At the BLYP level, BaPdAg2In4(10-10) (R-3m) (film thickness 5.4 Å) (remark: doubtful: it includes the strain energy of another functional's geometry) shows a surface formation energy of 0.33 J/m2.
According to optB88-vdW, InGa3(100) (I4/mmm) (film thickness 8.1 Å) (remark: doubtful) has an average DOS within approximately ±0.2 eV of the Fermi level of 0.371 states/eV per atom.
According to PBEsol+DMFT, neutral v_Cu in CuFe2S3 (Pnma) (supercell of 24 atoms) has a largest lasting magnetic moment of any d shell in the paramagnetic regime of 0.558 μB and a largest instantaneous d-shell magnetic moment of 1.898 μB.
According to PET-OMat-S (machine-learned potential), neutral v_Te in CsCrTe2 (R-3m) (28-atom supercell, referenced to the pure elements) has a defect formation energy of 2.01 eV.